wet-etch step in which aqueous OH⁻ and N(CH₃)₄⁺ together break the Ge-Si bond of the SiGe model GeH₃-SiH₃, 3 further explicit waters, etchant at 1 mol/L, its parts already together, direct path with no adduct
functional: ωB97M-V/SMD//B3LYP-D4
remark: this method missed its lab check
Gibbs energy of the reactant complex relative to the separated reactants (25 °C): 26.0 kJ/mol
Gibbs energy of the first transition state relative to the separated reactants (Ge-O forms and Ge-Si breaks, 25 °C): 102.9 kJ/mol
Gibbs energy of the intermediate relative to the separated reactants (with the bond broken and a new group on the center, 25 °C): 93.5 kJ/mol
Gibbs energy of the second transition state relative to the separated reactants (H transfer, 25 °C): 108.3 kJ/mol
Gibbs energy of the product complex relative to the separated reactants (25 °C): 15.3 kJ/mol

rutile (titanium(IV) oxide), substitutional Ru on the Ti site (Ru(Ti)), charge +3, spin 1/2, about Cs symmetry, nucleus: Ti with 6 O at 1.88 to 2.14 Å, 3.68 Å from the atom with the most spin, mean of 4 alike
functional: PBEsol on HSE06 geometries
remark: not checked against measurements; the sign means little, as η is near 1
quadrupole coupling eQVzz/h of ⁴⁷Ti: 21.9 MHz

hexagonal La2O3 (P-3m1), Co on La's site, net spin 3 μB at charge -1 and 2 μB at charge -2, in a metastable form at charge -2
functional: r²SCAN
remark: it has rearranged away from the named sites; such values missed their lab check
relaxation energy (charge -1, from the geometry of charge -2): 1.45 eV

cobalt disilicide (CoSi₂) (Fm3̄m, #225), (111) cleavage through a layer of substitutional S on Si sites, fluorite-type structure, 2.05 S per nm² or 1 per 4 primitive cells of the plane, neutral cell, cut between atomic planes 1.53 Å apart, with Si outermost on both sides, with S on the relaxed surface after cleaving
functional: r²SCAN
work function (of the face with S): 5.03 eV

a-InGaO (In:Ga = 1:5), O atom (bonded to 1 In and 2 Ga; 3.34 Å from the defect) at an O vacancy (charge 0; the missing O was bonded to 3 Ga; nearest metals Ga at 1.5 Å, Ga at 1.8 Å, Ga at 2.4 Å, Ga at 2.9 Å and In at 3.6 Å)
functional: r²SCAN
remark: such values missed their lab check; a learned potential made the glass
quadrupole coupling C_Q of ¹⁷O: 5.15 MHz
field-gradient asymmetry η: 0.45

an extra Pt atom in fluorosilicate glass (SiOF) with 7% F, mean over cells' lowest sites
functional: r2SCAN+rVV10 on r2SCAN geometries
remark: not checked against measurements; the glass is a bond-switching model
transition level above valence band (+2/+1): 0.96 eV
transition level above valence band (+1/0): 2.30 eV
transition level above valence band (0/-1): 4.94 eV

a bilayer of α-In2Se3-type Al2Se3 (fourfold side down) in AbBcA CaAbC stacking, sites lettered from the bottom, anions in capitals
functional: rev-vdW-DF2 with spin-orbit coupling
remark: not checked against measurements; rough, as the gap is nearly or fully closed
valence band maximum relative to the vacuum above (at Γ): -6.570 eV
share of the valence band maximum on layer 1 from the bottom: 0.00 %
share of the valence band maximum on layer 2 from the bottom: 100 %
conduction band minimum relative to the vacuum above (at M): -6.517 eV
share of the conduction band minimum on layer 1 from the bottom: 99 %
share of the conduction band minimum on layer 2 from the bottom: 1 %

a Ga dangling bond (backed by three As) with Si in place of the Ga near the interface of Al2O3 on In0.5Ga0.5As(110), 1.1 Å into the In0.5Ga0.5As from interface 1, the upper (110) face of In0.5Ga0.5As against Al2O3
functional: TASK
remark: one site in one model; shallow levels aren't counted
stable charge with the Fermi level at the VBM of In0.5Ga0.5As: 1 e
stable charge with the Fermi level at the CBM of In0.5Ga0.5As: 0.00 e

reaction Hf(NH2)Cp2Cl* → Hf(HCl)Cp2(NH)* on Hf/N-terminated HfN(100)
functional: harmonic transition-state theory on RPBE//rev-vdW-DF2
remark: the barrier may be far too high, as the path may not begin at the reactant's lowest pose; the path's real top is probably higher; probably too high; only an estimate, as no saddle converged; a reactant or product has no intact minimum
log10 of the forward rate constant in s⁻¹ (200 °C): -16.9
log10 of the forward rate constant in s⁻¹ (300 °C): -11.2
log10 of the forward rate constant in s⁻¹ (400 °C): -7.2

NiCp(NO) adsorbed on Ni-terminated δ-Ni2Si(100) (axes b < a < c) precovered with 3.8 Cl per nm², 1.05 nm² cell
functional: rev-vdW-DF2
remark: the layer rearranges into a higher form than its reference, and a lower one may exist; an adsorbate's ring lies on the surface, and has nearly left its metal
Ni-N bond length within the adsorbate: 1.85 Å
N-O bond length within the adsorbate: 1.19 Å

WF6 adsorbed on α-cristobalite SiO2(101) with 4.9 OCH3 per nm², coverage 0.61 per nm², intact
functional: ωB97M-V//r2SCAN+rVV10
remark: not checked against measurements
adsorption energy (negative if bound): -0.36 eV

ferroelectric LiNbO3 (R3c), interstitial Ar
functional: HSE
remark: the carriers may be the host's own; a lower state may be missing; a less sure level; a charge may not be stable; the host's gap is unsure; the guest may have taken a host atom's site; this method missed its lab check
transition level above valence band (+4/+3): 1.41 eV
transition level below conduction band (+4/+3): 3.72 eV
transition level above valence band (+3/+2): 1.62 eV
transition level below conduction band (+3/+2): 3.51 eV

a-InZnO (In:Zn = 2:1), O atom (bonded to 3 In and 1 Zn; 3.17 Å from the defect) at an O vacancy holding one H (charge -1; as H on metal; the missing O was bonded to 2 In and 2 Zn; nearest metals Zn at 2.1 Å, Zn at 2.2 Å, In at 2.5 Å, In at 2.5 Å and In at 3.2 Å)
functional: HSE06 on r2SCAN geometries
remark: such values missed their lab check; a learned potential made the glass; the structure isn't a minimum in HSE06; it may ionize in a larger cell; metals trap two of the electrons, and in HSE06 such forms are almost never as stable as charge +1; includes a lasting rearrangement of the glass
quadrupole coupling C_Q of ¹⁷O: 2.41 MHz

Ru₂Al₃ (I4/mmm, #139), Sn diffusion via vacancies, starting from Sn on Ru's site and a vacancy of Ru, whose lowest pair has Sn moved to Al's site
functional: RPBE on r2SCAN geometries
remark: not checked against measurements; the host rearranges differently round the pair and the lone vacancy
solute-vacancy binding energy (positive if they attract): 0.55 eV

tetragonal PbTiO3 (P4mm), Ir on Ti's site
functional: r2SCAN with HSE06 band edges
remark: spin-orbit coupling matters here, and is left out; less sure for a partly filled d or f shell; the host's gap is unsure
transition level above valence band (+2/+1): 0.64 eV
transition level below conduction band (+2/+1): 2.42 eV
transition level above valence band (+1/0): 1.09 eV
transition level below conduction band (+1/0): 1.97 eV
transition level above valence band (0/-1): 1.35 eV
transition level below conduction band (0/-1): 1.70 eV

H_i near the SiO₂/Si(001) interface in model 2, 0.1 Å into the Si from interface 1, bonded to 2 Si at charge +1, bonded to 1 Si at charge -1
functional: HSE
remark: one site in one model; shallow levels aren't counted; includes a wider rearrangement of the stack; its rebonding leaves an atom further out short of a bond; its depth differs with its charge
stable charge with the Fermi level at the VBM of Si: 1 e
stable charge with the Fermi level at the CBM of Si: -1 e